ScIn2AlO6 [Cm], neutral interstitial indium, 30-atom supercell, referenced to the pure elements
functional: GGA-PBE
formation energy E_f: 3.34 eV

NiFe [C2/m], (100) surface, 4.1 Å film
functional: r²SCAN
total magnetic moment per atom: 1.84 μB per atom

Ru2Fe2PdNi3 [P4mm], Ag substituting for Ni (site 2 of 3), 16.7% Ag
functional: GGA-PBEsol
electronic DOS in a window of about ±0.4 eV centered on the Fermi energy: 1.238 states/eV per atom
near-E_F spin polarization: -23.01 %
total magnetic moment per cell: 15.53 μ_B
highest spin moment of any atom: 2.893 μ_B

chromium(III) telluride [R-3], (11-20) facet, 6.8 Å slab
functional: PET-OMat-S (machine-learned potential)
E_surf: 0.47 J m-2

hafnium ditelluride [P-3m1]
functional: r²SCAN
electronic DOS in a window of about ±0.4 eV centered on the Fermi energy: 0.224 states/eV per atom

InAl5As6 [P-3m1]
functional: MACE-MPA-0 (machine-learned potential)
elastic stiffness coefficient c44: 28.63 GPa
polycrystalline Poisson's ratio ν (Hill average): 0.332

Ta2W2CN3 [P3m1], (11-20) facet, 5.8 Å slab
functional: GGA-PBEsol
E_surf: 3.10 J m-2

GeLuScTiO6 [R3]
functional: RPBE
remark: doubtful: it includes the strain energy of another functional's geometry
excess enthalpy over a mechanical mixture of R3 GeSc2TiO6 and R3 GeLu2TiO6: -10.18 meV atom⁻¹

Mg6S2Se3Te [Pm]
functional: r²SCAN
volume per atom: 26.0 Å^3/atom

wurtzite indium antimonide, (11-20) facet, 6.9 Å slab
functional: r²SCAN
E_vac − E_CBM: 4.20 eV
observed: InSb (F-43m): electron affinity = 4.57 eV

WMoO6 [Pmn2_1]
functional: GGA-PBE
remark: doubtful: it includes the strain energy of another functional's geometry
formation energy from the elements: -2.01 eV per atom

Bi2Sb2Se3TeS2 [Pm]
functional: PBE+D3
calculated VBM–CBM gap: 0.25 eV

WSiC2 [R3m], (11-20) facet, 6.2 Å slab
functional: PET-OMat-S (machine-learned potential)
E_surf: 1.94 J m-2

CdZnO2 [R3m]
functional: MACE-MPA-0 (machine-learned potential)
formation energy from the elements: -1.31 eV per atom

anti-CdI2-type tantalum hemicarbide, (10-10) facet, 16.1 Å slab
functional: GGA-PBE
WF: 3.71 eV

TaOs2Al [Fm-3m], (110) facet, 8.7 Å slab
functional: GGA-PBE
electronic DOS in a window of about ±0.2 eV centered on the Fermi energy: 0.594 states/eV per atom

SnGe [F-43m], (110) facet, 6.6 Å layer with hydrogen surface passivation
functional: GGA-PBE
surface energy referenced to the bulk and molecular H2: 0.415 J m-2

ceria (CeO2), substitutional lanthanum on the cerium site, 25% La-doped
functional: AM05
remark: doubtful: the moment doesn't fit the electron count, so bands are partly filled on this k-mesh
total magnetic moment per cell: 0.808 μ_B
highest spin moment of any atom: 0.105 μ_B

Cd2SSe [Cm], neutral S vacancy (site 1 of 3), 36-atom cell
functional: HSE06@PBE
calculated largest energy gap near the Fermi level: 2.034 eV
calculated occupied-unoccupied gap: 2.034 eV

silica [Pna2_1], (010) facet, 7.1 Å slab
functional: GGA-PBE
ionization potential: 8.07 eV
observed: SiO2 (amorphous): ionisation energy = 9.4 eV

CoCu2Ti [P4mm], (110) facet, 8.6 Å slab
functional: GGA-PBEsol
average nearest-neighbor distance: 2.368 Å
film thickness t from the outermost nuclear positions: 6.752 Å
shortest interatomic distance d_min: 2.262 Å

GeSn2S3Se3 [Cm], sheet, 1 layer
functional: DFT-LDA
calculated minimum direct band gap: 0.487 eV

Co3Al8 [C2/m], (100) facet, 4.0 Å slab
functional: GGA-PBE
WF: 4.36 eV

HfZr3O8 [Amm2], substitutional nitrogen on the oxygen site (site 2 of 6), 12.5% N-doped
functional: GGA-PBEsol
total magnetic moment per cell: 1 μ_B

BiSbTe3 [P2/m]
functional: PBE+D3
remark: doubtful: the gap is so narrow that the bands may be crossed or inverted
calculated minimum direct band gap: 0.071 eV

TiCuAl3 [P3m1], (11-20) facet, 6.2 Å slab
functional: GGA-PBEsol
average nearest-neighbor distance: 2.541 Å
film thickness t from the outermost nuclear positions: 4.526 Å
shortest interatomic distance d_min: 2.378 Å

SnGeSi6O16 [C2/m]
functional: r²SCAN
formation energy from the elements: -2.59 eV per atom

GaAl2P3 [P3m1], neutral P-on-Ga antisite, 24-atom cell, from the pure elements
functional: r²SCAN
remark: doubtful: it includes the strain energy of another functional's geometry
formation energy E_f: 3.02 eV

RbKRe4As4 [C2/m], (010) facet, 7.9 Å slab
functional: PET-OMat-S (machine-learned potential)
E_surf: 1.23 J m-2

Ag3In2BiO6 [C2/m], (010) facet, 10.2 Å slab
functional: PBEsol0
ionization potential: 6.05 eV

B3 magnesium oxide, (110) facet, 9.8 Å slab
functional: GGA-PBE
E_vac − E_CBM: 2.69 eV
observed: MgO (Fm-3m): electron affinity = 1 eV

Fe3CoNi3 [Imm2], (100) facet, 4.9 Å slab
functional: GGA-PBEsol
electronic DOS in a window of about ±0.2 eV centered on the Fermi energy: 1.226 states/eV per atom
near-E_F spin polarization: -61.80 %
highest spin moment of any atom: 2.896 μ_B